DFT results

formula, symmetry, system, method, result
C7H8As2O2, "Cc, no. 9", -, HSEsol, calculated E_g (direct) 1.493 eV
GaBiCl6, "R-3, no. 148", -, HSE06, calculated E_g (direct) 3.795 eV; isotropic shear modulus μ (Hill approximation) 17.32 GPa; Young's modulus (Voigt–Reuss–Hill average) 41.96 GPa; stiffness matrix element C11 42.56 GPa; stiffness matrix element C12 4.85 GPa; stiffness matrix element C13 19.23 GPa
SrSO, Imm2, -, GW (G0W0 from r2SCAN), calculated E_g (direct) 3.914 eV
beta-YSF, -, -, HSE06, calculated E_g (direct) 4.406 eV
ordered Rb2Na0.5Li0.5BP2, "Cm, no. 8", same cell size and shape as K4NaLiB2P4, HSE06, calculated E_g (direct) 2.712 eV; median of the optical transition energies 5.343 eV
ZrCu2Sr2Se5, "C2/m, no. 12", +1.5% uniaxial strain parallel to [010], HSE06, calculated E_g (direct) 0.927 eV
CuPN2, "I-42d, no. 122", biaxially strained by +2.4% in the (001) plane, HSE06, calculated E_g (direct) 3.811 eV; median of the optical transition energies 9.961 eV; strain energy 8.351 meV/atom; ⟨σ_∥⟩ (tension positive) 5.877 GPa
Mg2HgTe3, "Imm2, no. 44", -, PBEsol, calculated E_g (direct) 1.176 eV
AuKCl4, "P21/c, no. 14", "+2.4% strain along the [010] axis, no transverse cell relaxation", HSE06@PBE, calculated E_g (direct) 2.804 eV
triclinic CaGe2O5, -, biaxially strained by +2% in the (010) plane, PBEsol, calculated E_g (direct) 2.415 eV
Zr2La2O7, "P21, no. 4", -, HSE06, calculated E_g (direct) 5.545 eV
NbSe2, I41/a, -, HSE06, calculated E_g (direct) 0.541 eV